{"compound": "Pm2O3", "space_group": "P-3m1", "method": "r2SCAN", "mn* parallel to the (001) plane [mₑ]": 0.74, "electron effective mass along c [mₑ]": 0.98}